{"compound": "amorphous ternary oxide containing indium and gallium in a mole ratio of 1 to 5", "system": "Ga atom (bonded to 4 O; 3.80 Å from the defect) at an O vacancy (charge 0; the missing O was bonded to 3 Ga; nearest metals Ga at 1.4 Å, Ga at 1.8 Å, Ga at 2.2 Å, Ga at 3.4 Å and Ga at 3.4 Å)", "method": "r2SCAN", "remark": "such values missed their lab check; a learned potential made the glass", "⁷¹Ga quadrupolar coupling constant C_Q [MHz]": 28.7, "electric-field-gradient (EFG) asymmetry η": 0.69}
{"compound": "hydroxyl-covered anatase TiO2(001) with a terminal OH density of 4.7 × 10¹⁴ cm⁻²", "system": "C atom (bonded to 2 H and 2 C; one of 2 alike) of intact adsorbed BuOH, adsorbate coverage of 0.78 per nm²", "method": "r2SCAN ΔSCF on r2SCAN+rVV10 geometries", "remark": "the real surface's full reconstruction is left out", "EB(C 1s) (adsorbate-free surface E_vac = 0, calibrated to one experimental line) [eV]": 290.33}
{"compound": "bare Ge(100), with buckled dimers (p(2×2))", "system": "N atom (bonded to 2 N) of intact adsorbed benzotriazole, coverage 0.78 per nm²", "method": "HSE06 ΔSCF on r2SCAN+rVV10 geometries", "remark": "its lab check passed, but had no case like this; less sure, as electrons probably drifted into a level that the hole pulls down", "EB(N 1s) (adsorbate-free surface E_vac = 0, calibrated to one experimental line) [eV]": 405.39}
{"compound": "bare Ga2O3(010) in its β phase", "system": "ordered monolayer of the carboxylic acid C13H26O2 (R-COOH → RCOO* + H*, R = dodecyl, H* on a surface anion)", "method": "optB88-vdW on rev-vdW-DF2 geometries", "remark": "not checked against measurements; the uncoated surface has a lower, rebuilt form; a small difference, which magnifies errors", "energy change per molecule added on taking the packing density from 1.46 to 2.91 per nm² (negative if energy is released) [eV]": -3.2, "energy change per molecule added on taking the packing density from 2.91 to 4.37 per nm² (negative if energy is released) [eV]": -3.6}